CaAg3Si [I4mm, No. 107] by LDA => atomic volume 19.2 Å³ per atom
Ti2ZrMo2 [R-3m, No. 166] by MACE-MPA-0 (machine-learned potential) => bulk elastic modulus 146 GPa